{"compound": "AlGa₅N₅As", "space_group": "P3m1", "method": "vdW-DF2", "average DOS within approximately ±0.4 eV of the Fermi level [states/eV per atom]": 0.082}